Calculated properties

With PBE, we obtain for Sc₂Zn₃In [R3̄m] a magnetic moment per atom of 0.00 μB/atom.
Calculations on BiOI [P4/nmm] with HSE06 yield a magnetic moment per atom of 0.00 μB/atom.
Calculations on YbIrGe [P4/nmm] with r2SCAN yield a magnetic moment per atom of 0.00 μB/atom.
Calculations on LiPtAl₂ [Fm3̄m] with r2SCAN yield a magnetic moment per atom of 0.00 μB/atom.
With r2SCAN+rVV10, we obtain for Li₂AuSb [F4̄3m] a magnetic moment per atom of 0.00 μB/atom.
Calculations on YbCuGa₃ [C2/m] with PBE yield a magnetic moment per atom of 0.00 μB/atom.
With r2SCAN, we obtain for LaIr₂Al₂ [I4/mmm] a magnetic moment per atom of 0.00 μB/atom.
With r2SCAN, we obtain for YCuAl₂ [Cmcm] a magnetic moment per atom of 0.00 μB/atom.
Calculations on Sr₅Mn₅Zn₄Ge₁₀ [I4̄] with r2SCAN yield a magnetic moment per atom of 0.86 μB/atom.
With r2SCAN+rVV10, we obtain for Y₂GeTe₄ [R3̄m] a magnetic moment per atom of 0.00 μB/atom.
Calculations on ReCo₂Be₂₀ [Fd3̄m] with r2SCAN yield a magnetic moment per atom of 0.00 μB/atom.
Calculations on ThNbO4F [C2/c] with r2SCAN yield a magnetic moment per atom of 0.00 μB/atom.
Calculations on RaCeO₃ [R3̄c] with r2SCAN yield a magnetic moment per atom of 0.00 μB/atom.
Calculations on Os₂Te₃Se [R3̄] with r2SCAN yield a magnetic moment per atom of 0.00 μB/atom.
Calculations on Tm₆InAl [Fm3̄m] with r2SCAN (remark: 4f moments left out; the magnetic order is undecided) yield a magnetic moment per atom of 0.15 μB/atom.
With r2SCAN, we obtain for Nb₄C₃ [Pm3̄m] a magnetic moment per atom of 0.00 μB/atom.